Computed values

Within HSE06 hybrid DFT, rhombohedral C₃H₉B₃Cl₉N₃Si₃ (R3c, #161) is found to have a computed electronic band gap of 6.32 eV.
triclinic V₂O₃F₃ (P1, #1) was studied in r2SCAN+U, where its computed electronic band gap equals 1.55 eV.
hexagonal NbNi₆Cu (P6̄m2, #187) was studied in r2SCAN meta-GGA, where its computed electronic band gap equals 0.00 eV.
monoclinic Tl₂ThBr₆ (P2₁/c, #14) was studied in HSE06 hybrid DFT, where its computed electronic band gap equals 4.51 eV.